Calculated properties

According to RPBE, a 5-atom Zn cluster on Mo(110), with half a layer of O in threefold hollows (2×1) (lowest form found, unreacted with the surface) (remark: the same calculation in r2SCAN+rVV10 missed its lab check; a larger cell may hold a lower, longer shape; rests on an intact structure that is metastable against reacting with the surface; a cluster changed between flat and heaped in this method; the flat form isn't level) has an energy cost of splitting off one atom as an isolated adatom of 0.32 eV.